Simulation summary

According to r²SCAN+rVV10, the reaction SiH2(NEt2)2 → SiH(NEt2)2* + H* (SiH2(NEt2)2 = bis(diethylamino)silane) at a full inhibitor layer of aniline (bound by aniline → C6H6N* + ½ H2; 2.0 per nm²), less one molecule per cell, on clean (110) surface of tungsten (1.48 nm² supercell) has a Si–H distance of the forming or breaking bond in the activated complex of 2.18 Å, a Si–W distance of the forming or breaking bond in the activated complex of 2.48 Å and a H–W distance of the forming or breaking bond in the activated complex of 1.77 Å.